| crystal | system | theory | remark | result |
|---|---|---|---|---|
| amorphous Ga-Zn oxide (Ga:Zn = 2:1) | H atom (neighbours Zn at 1.77 Å (which has 4 O), Ga at 1.95 Å (4 O); nearest O at 2.10 and 2.25 Å) with the most spin in its sphere at an O vacancy holding two H (charge +1; as two H on metals; the missing O was bonded to 2 Ga and 2 Zn; nearest metals Ga at 2.2 Å, Zn at 2.4 Å, Ga at 2.4 Å, Zn at 2.6 Å and Ga at 3.6 Å) | HSE06 on r2SCAN geometries | a learned potential made the glass; this form is never the stable one in HSE06 | ¹H isotropic hyperfine coupling constant 936 MHz; principal ¹H hyperfine coupling constant of least magnitude 933 MHz; ¹H hyperfine coupling tensor principal component (intermediate in magnitude) 937 MHz; ¹H hyperfine coupling tensor principal component (largest in magnitude) 940 MHz |
| a-InGaZnO4 cooled at a rate of 270 × 10¹² K/s | H atom (neighbours Zn at 1.70 Å (which has 4 O); nearest O at 2.33 and 2.37 Å) with the most spin in its sphere at interstitial H (charge 0; as H on metal; nearest metals Zn at 1.7 Å, Ga at 2.4 Å, Zn at 2.5 Å, Ga at 2.8 Å and In at 3.0 Å) | r²SCAN | a learned potential made the glass; the structure isn't a minimum in HSE06; this form is never the stable one in HSE06 | ¹H isotropic hyperfine coupling constant 908 MHz; principal ¹H hyperfine coupling constant of least magnitude 905 MHz; ¹H hyperfine coupling tensor principal component (intermediate in magnitude) 909 MHz; ¹H hyperfine coupling tensor principal component (largest in magnitude) 911 MHz |
| amorphous Ga-Zn oxide (Ga:Zn = 1:2) | H atom (neighbours Ga at 1.55 Å (which has 3 O); nearest O at 2.74 and 2.85 Å) at an O vacancy holding one H (charge 0; as H on metal; the missing O was bonded to 2 Ga and 2 Zn; nearest metals Ga at 1.8 Å, Zn at 2.6 Å, Zn at 2.8 Å, Zn at 3.3 Å and Ga at 3.4 Å) | r²SCAN | not checked against measurements; a learned potential made the glass; this form is never the stable one in HSE06 | ¹H isotropic hyperfine coupling constant 6.3 MHz; principal ¹H hyperfine coupling constant of least magnitude 4.5 MHz; ¹H hyperfine coupling tensor principal component (intermediate in magnitude) 5.1 MHz; ¹H hyperfine coupling tensor principal component (largest in magnitude) 9.3 MHz |
| amorphous indium zinc oxide with an atomic In:Zn ratio of 1:5 | H atom (neighbours Zn at 1.69 Å (which has 3 O), Zn at 1.76 Å (4 O); nearest O at 2.41 and 2.55 Å) at an O vacancy holding one H (charge 0; as H on metal; the missing O was bonded to 1 In and 2 Zn; nearest metals In at 1.7 Å, Zn at 2.2 Å, Zn at 2.5 Å, Zn at 2.6 Å and Zn at 3.1 Å) | r²SCAN | not checked against measurements; a learned potential made the glass; this form is never the stable one in HSE06 | ¹H isotropic hyperfine coupling constant 78.2 MHz; principal ¹H hyperfine coupling constant of least magnitude 76.7 MHz; ¹H hyperfine coupling tensor principal component (intermediate in magnitude) 77.0 MHz; ¹H hyperfine coupling tensor principal component (largest in magnitude) 80.7 MHz |
| amorphous gallium zinc oxide with an atomic Ga:Zn ratio of 1:5 | H atom (neighbours Zn at 1.68 Å (which has 3 O), Zn at 1.75 Å (3 O); nearest O at 2.90 and 2.93 Å) at an O vacancy holding one H (charge 0; as H on metal; the missing O was bonded to 1 Ga and 2 Zn; nearest metals Zn at 1.8 Å, Zn at 2.1 Å, Zn at 2.7 Å, Zn at 2.8 Å and Ga at 2.8 Å) | HSE06 on r2SCAN geometries | not checked against measurements; a learned potential made the glass; the structure isn't a minimum in HSE06; this form is never the stable one in HSE06 | ¹H isotropic hyperfine coupling constant 4.5 MHz; principal ¹H hyperfine coupling constant of least magnitude 3.4 MHz; ¹H hyperfine coupling tensor principal component (intermediate in magnitude) 4.0 MHz; ¹H hyperfine coupling tensor principal component (largest in magnitude) 6.1 MHz |
| amorphous Ga2O3 | H atom (neighbours Ga at 1.56 Å (which has 2 O); nearest O at 2.41 and 2.59 Å) at an O vacancy holding one H (charge 0; as H on metal; the missing O was bonded to 3 Ga; nearest metals Ga at 1.1 Å, Ga at 1.8 Å, Ga at 3.0 Å, Ga at 3.5 Å and Ga at 3.7 Å) | HSE06 on r2SCAN geometries | not checked against measurements; a learned potential made the glass; this form is never the stable one in HSE06 | ¹H isotropic hyperfine coupling constant 299 MHz; principal ¹H hyperfine coupling constant of least magnitude 296 MHz; ¹H hyperfine coupling tensor principal component (intermediate in magnitude) 300 MHz; ¹H hyperfine coupling tensor principal component (largest in magnitude) 302 MHz |
| amorphous In-Ga-Zn-O (In:Ga:Zn = 1:3:6) | H atom (neighbours Ga at 1.61 Å (which has 4 O), Zn at 1.81 Å (4 O); nearest O at 2.32 and 2.48 Å) at an O vacancy holding one H (charge 0; as H on metal; the missing O was bonded to 1 Ga and 3 Zn; nearest metals Zn at 1.5 Å, Ga at 2.1 Å, Zn at 2.6 Å, Zn at 3.1 Å and Ga at 3.2 Å) | LAK on r2SCAN geometries | not checked against measurements; a learned potential made the glass; this form is never the stable one in HSE06 | ¹H isotropic hyperfine coupling constant 7.4 MHz; principal ¹H hyperfine coupling constant of least magnitude 6.1 MHz; ¹H hyperfine coupling tensor principal component (intermediate in magnitude) 6.5 MHz; ¹H hyperfine coupling tensor principal component (largest in magnitude) 9.5 MHz |
| amorphous In-Ga-Zn-O (In:Ga:Zn = 2:3:1) | H atom (neighbours Zn at 1.85 Å (which has 5 O), Zn at 1.86 Å (4 O); nearest O at 2.57 and 2.58 Å) with the most spin in its sphere at interstitial H (charge 0; as H on metal; nearest metals Zn at 1.9 Å, Zn at 1.9 Å, In at 2.8 Å, In at 3.0 Å and Ga at 3.2 Å) | r²SCAN | a learned potential made the glass; this form is never the stable one in HSE06 | ¹H isotropic hyperfine coupling constant 746 MHz; principal ¹H hyperfine coupling constant of least magnitude 744 MHz; ¹H hyperfine coupling tensor principal component (intermediate in magnitude) 745 MHz; ¹H hyperfine coupling tensor principal component (largest in magnitude) 749 MHz |
| amorphous In-Ga-Zn-O (In:Ga:Zn = 2:1:1) | H that isn't a hydroxyl's at interstitial H (charge 0; with a neutral H atom or a hole on O) | r²SCAN | a learned potential made the glass; such forms are almost never the stable ones; some sites ionize in HSE06 | ¹H isotropic hyperfine coupling a_iso averaged over 5 sites 789 MHz; minimum isotropic ¹H hyperfine coupling constant over 5 sites 561 MHz; maximum isotropic ¹H hyperfine coupling constant over 5 sites 1127 MHz; standard deviation (1σ) of the ¹H isotropic hyperfine coupling constant over 5 sites 215 MHz |
| amorphous gallium zinc oxide with an atomic Ga:Zn ratio of 5:1 | H atom (neighbours Ga at 1.68 Å (which has 2 O), Ga at 1.74 Å (4 O); nearest O at 2.52 and 2.67 Å) at an O vacancy holding one H (charge 0; as H on metal; the missing O was bonded to 3 Ga; nearest metals Ga at 1.6 Å, Ga at 1.8 Å, Ga at 2.3 Å, Ga at 3.4 Å and Ga at 3.5 Å) | LAK on r2SCAN geometries | not checked against measurements; a learned potential made the glass; this form is never the stable one in HSE06 | ¹H isotropic hyperfine coupling constant 138 MHz; principal ¹H hyperfine coupling constant of least magnitude 132 MHz; ¹H hyperfine coupling tensor principal component (intermediate in magnitude) 135 MHz; ¹H hyperfine coupling tensor principal component (largest in magnitude) 146 MHz |
| amorphous In-Ga-Zn-O (In:Ga:Zn = 2:1:3) | H atom (neighbours Zn at 1.70 Å (which has 4 O), In at 2.02 Å (5 O); nearest O at 2.28 and 2.49 Å) with the most spin in its sphere at interstitial H (charge 0; as H on metal; nearest metals Zn at 1.7 Å, In at 2.0 Å, Zn at 2.8 Å, Zn at 2.9 Å and Zn at 3.0 Å) | HSE06 on r2SCAN geometries | a learned potential made the glass; the structure isn't a minimum in HSE06; this form is never the stable one in HSE06 | ¹H isotropic hyperfine coupling constant 801 MHz; principal ¹H hyperfine coupling constant of least magnitude 799 MHz; ¹H hyperfine coupling tensor principal component (intermediate in magnitude) 799 MHz; ¹H hyperfine coupling tensor principal component (largest in magnitude) 805 MHz |
| amorphous indium gallium oxide with an atomic In:Ga ratio of 1:5 | H atom (neighbours Ga at 1.57 Å (which has 3 O), In at 2.10 Å (5 O); nearest O at 2.56 and 2.56 Å) at an O vacancy holding one H (charge 0; as H on metal; the missing O was bonded to 1 In and 2 Ga; nearest metals Ga at 1.8 Å, In at 2.1 Å, Ga at 2.7 Å, Ga at 3.5 Å and Ga at 3.6 Å) | r²SCAN | not checked against measurements; a learned potential made the glass; it may ionize in a larger cell; this form is never the stable one in HSE06 | ¹H isotropic hyperfine coupling constant 14.9 MHz; principal ¹H hyperfine coupling constant of least magnitude 13.9 MHz; ¹H hyperfine coupling tensor principal component (intermediate in magnitude) 14.2 MHz; ¹H hyperfine coupling tensor principal component (largest in magnitude) 16.6 MHz |
| amorphous indium zinc oxide with an atomic In:Zn ratio of 1:2 | H atom (neighbours Zn at 1.69 Å (which has 4 O), In at 2.06 Å (5 O); nearest O at 2.23 and 2.48 Å) with the most spin in its sphere at interstitial H (charge 0; as H on metal; nearest metals Zn at 1.7 Å, In at 2.1 Å, In at 2.5 Å, Zn at 2.9 Å and Zn at 3.0 Å) | r²SCAN | a learned potential made the glass; the structure isn't a minimum in HSE06; this form is never the stable one in HSE06 | ¹H isotropic hyperfine coupling constant 633 MHz; principal ¹H hyperfine coupling constant of least magnitude 631 MHz; ¹H hyperfine coupling tensor principal component (intermediate in magnitude) 632 MHz; ¹H hyperfine coupling tensor principal component (largest in magnitude) 635 MHz |
| amorphous gallium zinc oxide with an atomic Ga:Zn ratio of 1:1 | H atom (neighbours Zn at 1.66 Å (which has 3 O), Zn at 1.68 Å (3 O); nearest O at 2.45 and 2.49 Å) at an O vacancy holding one H (charge 0; as H on metal; the missing O was bonded to 1 Ga and 3 Zn; nearest metals Zn at 2.0 Å, Zn at 2.0 Å, Ga at 2.0 Å, Zn at 2.1 Å and Zn at 3.6 Å) | HSE06 on r2SCAN geometries | not checked against measurements; a learned potential made the glass; this form is never the stable one in HSE06 | ¹H isotropic hyperfine coupling constant 2.6 MHz; principal ¹H hyperfine coupling constant of least magnitude 1.5 MHz; ¹H hyperfine coupling tensor principal component (intermediate in magnitude) 1.8 MHz; ¹H hyperfine coupling tensor principal component (largest in magnitude) 4.6 MHz |
| amorphous In-Ga-Zn-O (In:Ga:Zn = 1:4:1) | H atom (no metal; nearest O at 2.22 and 2.25 Å; H at 0.771 Å) at an O vacancy holding two H (charge +1; as H2; the missing O was bonded to 3 Ga; nearest metals Ga at 1.9 Å, Ga at 2.4 Å, Ga at 2.8 Å, Ga at 3.0 Å and Ga at 3.2 Å) | HSE06 on r2SCAN geometries | not checked against measurements; a learned potential made the glass; this form is never the stable one in HSE06 | ¹H isotropic hyperfine coupling constant 257 MHz; principal ¹H hyperfine coupling constant of least magnitude 255 MHz; ¹H hyperfine coupling tensor principal component (intermediate in magnitude) 257 MHz; ¹H hyperfine coupling tensor principal component (largest in magnitude) 260 MHz |
| amorphous In-Ga-Zn-O (In:Ga:Zn = 1:1:2) | H atom (neighbours Ga at 1.61 Å (which has 3 O); nearest O at 2.63 and 2.90 Å) at an O vacancy holding one H (charge 0; as H on metal; the missing O was bonded to 1 In, 1 Ga and 2 Zn; nearest metals Ga at 1.8 Å, Zn at 2.3 Å, In at 2.5 Å, Zn at 2.5 Å and Ga at 3.4 Å) | HSE06 on r2SCAN geometries | not checked against measurements; a learned potential made the glass; this form is never the stable one in HSE06 | ¹H isotropic hyperfine coupling constant 39.9 MHz; principal ¹H hyperfine coupling constant of least magnitude 32.2 MHz; ¹H hyperfine coupling tensor principal component (intermediate in magnitude) 32.8 MHz; ¹H hyperfine coupling tensor principal component (largest in magnitude) 54.7 MHz |